First-principles data

Mn2AgLaSr3O9(10-10) slab [P321] / r²SCAN+U / γ_surf: 1.34 J/m²
CuPdGe(0001) slab [P-62m] / r2SCAN meta-GGA / γ_surf: 1.00 J/m²
ThCuPSe [P3m1] / HSE06, on the structure from r²SCAN, of the electrons alone, at long wavelengths / HSE06-calculated refractive-index anisotropy Δn: 0.321 / HSE06 refractive index: 3.197
NaCuSn2Te2Se [P63mc] / HSEsol / formation enthalpy: -0.46 eV atom⁻¹
Mg3Cs4Br4Cl6 [Cmce], temperature: 300 / Boltzmann equation in PET-MAD, on a structure that the potential relaxed and DFT didn't / proportion of lattice thermal conductivity due to interband phonon tunnelling at 300 K (Boltzmann transport, machine-learned interatomic potential): 46.04 % / four-phonon scattering fraction for heat-carrying phonons at 300 K (BTE, MLIP): 17.0 % / phonon mean free path at 50% cumulative lattice thermal conductivity at 300 K (BTE, machine-learning potential): 5.1 nm / κ_lat (a axis, 300 K, MLIP-BTE): 0.46 W m⁻¹ K⁻¹ / MLIP-based phonon thermal conductivity in the b direction at 300 K from Boltzmann transport theory: 0.24 W m⁻¹ K⁻¹ / κ_L along c at 300 K (MLIP-BTE): 0.37 W m⁻¹ K⁻¹
SnGe2Si [I-42d], (110) surface / r2SCAN meta-GGA / γ_surf: 1.08 J/m²
BaLu2ZnO5 [Pnma] / r2SCAN meta-GGA / calculated minimum direct energy gap: 3.54 eV
HfTi5Te2 [P-4m2], (101) surface / r²SCAN+rVV10 / γ_surf: 1.36 J/m²